Task: estimate the r²SCANh result for AsGaGeSi₃ in No. 19.
Answer: average volume per atom 21.9 Å³ per atom